{"formula": "Ga2SeS", "sg": "P-6m2", "case": "neutral Se-on-S antisite, 72-atom cell, from the pure elements", "xc": "PBE+D3(BJ)", "formation energy [eV]": 0.3}
{"formula": "MgMnTe2", "sg": "P3m1", "case": "neutral Mn-on-Mg antisite (site 3 of 3), 36-atom cell, from the pure elements", "xc": "DFT-PBEsol", "formation energy [eV]": 1.9}